First-principles data

Calculations on a Zn atom (neighbours O at 1.90, 1.95, 2.07 and 2.13 Å; nearest metal Ga at 2.83 Å) in a-InGaZnO4 (low density, 5.24 g/cc) (pristine, quenched model 6) with r²SCAN (remark: not checked against measurements; a learned potential made the glass) yield an initial-state chemical shift of the Zn 1s binding energy from its mean in the defect-free film of 0.26 eV.